Computed values

Crystal  Symmetry  Case  Theory  Remark  Result  measured
FePb2  Fmmm  -  DFT-HSE06  -  electronic density of states near the Fermi level (within about 0.4 eV) 0.448 states/eV per atom; maximum atom-resolved spin moment 3.170 Bohr magnetons  -
C40 TiSi2  P6222  -  DFT-PBEsol  -  computed VBM–CBM gap 0.0 eV  TiSi2 (ε): band gap = 0 eV (metallic, no gap)
Cu2AsTe  P-6m2, no. 187  -  DFT-HSE06  -  electronic density of states near the Fermi level (within about 0.2 eV) 0.443 states/eV per atom; ⟨vF⟩ 8.480 10⁵ m/s  -
Y4Te3S4  C2/m  -  DFT-r2SCAN  -  a-axis lattice constant 6.746 angstrom; lattice parameter b 13.88 angstrom; length of lattice vector c 6.736 angstrom; density ρ 4.685 g cm⁻³; average nearest-neighbour interatomic distance 2.752 angstrom; β (conventional cell) 103.1 deg  -
Y2Co2CSi2  C2/m, no. 12  1.5 GPa  DFT-PBEsol  without LO-TO splitting  maximum zone-center phonon frequency (no LO-TO splitting) 887 cm-1  -
ordered In0.25Ga0.75P0.25Sb0.75  P3m1, no. 156  +2% [0001] uniaxial strain, lateral dimensions fixed  GAM  without LO-TO splitting  maximum zone-center phonon frequency (no LO-TO splitting) 302 cm-1  -
ZnSnO3  C2/m  -  PET-OMat-S (machine-learned potential)  -  wavenumber of the lowest-lying optical phonon at the Brillouin zone centre (negative if imaginary) 85.18 cm-1; directionally averaged lattice thermal conductivity κL at room temperature 10.29 W/m-K; directionally averaged lattice thermal conductivity at room temperature without isotope scattering 10.49 W/m-K  -
CoNiZn2  P4/mmm, no. 123  -  DFT-r2SCAN  -  intrinsic resistivity at 300 K 5 micro-ohm cm  -